{"formula": "Ti₂LiNaO₄", "sg": "C2/m", "case": "+2% biaxial (001) strain at constant perpendicular cell length", "xc": "DFT-PBEsol", "near-Fermi-level density of states (DOS, window half-width ≈ 0.2 eV) [states/eV per atom]": 0.474, "E_strain [meV per atom]": 7.011, "mean in-plane stress (negative in compression) [GPa]": 5.902}